Within r²SCAN, CuAl4 (P4/nmm, no. 129) is found to have a cell volume per atom of 15.1 Å^3/atom.
MgHgO2 (R-3m, no. 166) (carriers: electrons) was studied in a model fitted to full electron-phonon transport (PBEsol, on bands fitted to HSE06's, with spin-orbit coupling) (remark: not converged), where its n-type PF_max (averaged over directions, model fitted to full electron-phonon matrix elements) equals 44 μW/(cm K²).
Within r²SCAN+rVV10, WIrGe3 (P-4c2, no. 116) is found to have a heat of formation of 0.00 eV/atom.
Within HSE, cadmium(II) telluride is found to have a calculated smallest valence-to-conduction band separation at the same k-point of 1.49 eV, a crystallographic density Dx of 5.61 g/cc and an energy relative to the most stable decomposition products of -357 meV/atom. Experiment gives it a band gap of 1.45 eV (298 K) and a density of 5.86 g/cm³ (300 K).